MgSnAs2 (R3m, No. 160), -3% uniaxial strain along [0001] / MACE-MPA-0 (machine-learned potential) / energy relative to the unstrained cell: 3.682 meV/atom / uniaxial stress, positive in tension: -1.366 GPa
Cs2HgGeBr6 (P4/mmm, No. 123), -2% biaxial strain in the (001) plane / SevenNet-l3i5 (machine-learned potential) / energy relative to the unstrained cell: 4.331 meV/atom / mean in-plane stress, positive in tension: -0.985 GPa
ordered In0.4Ga0.2Al0.4Sb (Cm, No. 8), -4.5% biaxial strain in the (001) plane / DFT-PBEsol / energy relative to the unstrained cell: 36.96 meV/atom / mean in-plane stress, positive in tension: -4.237 GPa
LiAg3Rh2O6 (C2/m, No. 12), +4.5% uniaxial strain along [001] / MACE-MPA-0 (machine-learned potential) / energy relative to the unstrained cell: 11.43 meV/atom / uniaxial stress, positive in tension: 6.552 GPa
In5PAs2Sb2 (Imm2), +1.5% biaxial strain in the (001) plane / DFT-PBE / energy relative to the unstrained cell: 2.778 meV/atom / mean in-plane stress, positive in tension: 0.915 GPa
ordered In0.5Al0.5N (Pna2_1, No. 33), +2% uniaxial strain along [010], other dimensions held / MACE-MPA-0 (machine-learned potential) / energy relative to the unstrained cell: 3.828 meV/atom / uniaxial stress, positive in tension: 4.601 GPa
HfO2 (Pca21), -3.6% biaxial strain in the (001) plane, other dimensions held / PET-OMAD-S (machine-learned potential) / energy relative to the unstrained cell: 54.12 meV/atom / mean in-plane stress, positive in tension: -23.93 GPa
BiSbSeTe2 (P1), +6.75% shear strain between [100] and [001] / SevenNet-l3i5+D3(BJ) (machine-learned potential) / energy relative to the unstrained cell: 12.37 meV/atom / shear stress: 1.869 GPa
wurtzite ZnO (P63mc), +5.4% shear strain between [1-100] and [0001] / Tersoff (force field) / energy relative to the unstrained cell: 4.181 meV/atom / shear stress: 1.843 GPa
ordered W0.5Mo0.5Se2 (Pmmn, No. 59), -3% uniaxial strain along [001] / PET-OMAD-S+D3(BJ) (machine-learned potential) / energy relative to the unstrained cell: 10.37 meV/atom / uniaxial stress, positive in tension: -5.961 GPa
YSc3O6 (R3), +4.5% biaxial strain in the (11-20) plane, other dimensions held / PET-OMat-S (machine-learned potential) / energy relative to the unstrained cell: 50.13 meV/atom / mean in-plane stress, positive in tension: 12.77 GPa
ordered Ga0.5Al0.5Sb (Cm, No. 8), +0.8% biaxial strain in the (001) plane / DFT (LDA) / energy relative to the unstrained cell: 1.080 meV/atom / mean in-plane stress, positive in tension: 0.788 GPa
ordered In0.5Ga0.5N (P3m1, No. 156), -0.75% biaxial strain in the (0001) plane / DFT-r2SCAN / energy relative to the unstrained cell: 1.613 meV/atom / mean in-plane stress, positive in tension: -2.386 GPa
CdB2HfO6 (R-3, No. 148), +1.6% biaxial strain in the (0001) plane / MACE-MPA-0 (machine-learned potential) / energy relative to the unstrained cell: 4.892 meV/atom / mean in-plane stress, positive in tension: 4.340 GPa
CdHgZnTe3 (Imm2), -3% biaxial strain in the (001) plane / Stillinger-Weber (force field) / energy relative to the unstrained cell: 11.76 meV/atom / mean in-plane stress, positive in tension: -1.938 GPa
Cu5FeSe6 (P3m1), +3% biaxial strain in the (0001) plane / PET-OMat-S (machine-learned potential) / energy relative to the unstrained cell: 11.40 meV/atom / mean in-plane stress, positive in tension: 2.980 GPa